Computed values

HSE06 run on monoclinic ZrO2, nearest-neighbor Ga_Zr–Sr_Zr pair (remark: the host may rearrange around Ga_Zr–Sr_Zr(0); the host may rearrange around Sr_Zr(0)) finished: association energy for neutral defects (isolated defects minus complex) = 1.27 eV
r2SCAN+rVV10 run on triclinic C14H16N2O8Zn (010) (space group P-1, No. 2), terminated by a half layer of H, with O and CH beneath, from the bulk band edges finished: electron affinity (EA) = 4.9 eV
r2SCAN with HSE06 band edges run on monoclinic Ag4HgGe2S7 (space group Cc, No. 9), V_S center, 4a site, fractional coordinates 0.39, 0.19, 0.61, growth limit where the defect forms most readily (remark: further charges may be stable) finished: formation energy (E_F = E_g/2) = 0.91 eV
r2SCAN run on Cu2Sc2O5 (space group Pna21), (001) surface, ending in half a plane of O over Cu, from the bulk band edges finished: E_vac − E_VBM = 6.0 eV
r2SCAN run on alpha-quartz SiO2 (space group P3_221, No. 154), nearest-neighbor S_O–S_O pair finished: (2+/+) charge transition level above the VBM = 0.62 eV, (+/0) charge transition level above the VBM = 1.48 eV
r2SCAN run on tetragonal SrRh2Ge2 (103) (space group I4/mmm, No. 139), Rh-terminated, with Ge beneath finished: electron work function = 3.8 eV
r2SCAN run on orthorhombic SrY2O4 (space group Cmcm, No. 63), self-localized hole finished: polaron stabilization energy = 0.62 eV, trap level above the valence band edge = 1.74 eV, lattice deformation energy = 1.12 eV, hopping activation energy E_a = 0.12 eV
r2SCAN with HSE06 band edges run on tetragonal GaAlN2 (space group I-42d, No. 122), C_N center finished: no. of unpaired e⁻ (charge +1) = 2, no. of unpaired e⁻ (charge 0) = 1, no. of unpaired e⁻ (charge -1) = 0.00
r2SCAN+rVV10 with HSE06 band edges run on Bi4Se3S3 (space group Pmc21), interstitial H, in the growth that favours it most finished: defect formation energy of the +1 charge state for E_F at the valence band edge = -0.22 eV, defect formation energy of the -1 charge state for E_F at the valence band edge = 2.72 eV
r2SCAN run on monoclinic Ca2Ge3O8 (31-1) (space group C2/m, No. 12), terminated by 2 O, with Ge beneath finished: occupied surface-state level above the bulk VBM = 0.34 eV, isotropic part of the surface stress tensor (positive for tension) = 1.1 N/m
r2SCAN run on monoclinic CuMg4O5 (60-1) (space group C2/m, No. 12), CuMg4O5-terminated, with CuMg4O5 beneath finished: surface energy = 1.1 J/m²
r2SCAN run on YbIn3 (space group Pm-3m), neutral In vacancy, In-rich finished: formation energy before geometry optimization = 1.22 eV, Δμ_tot = 0.0 Bohr magnetons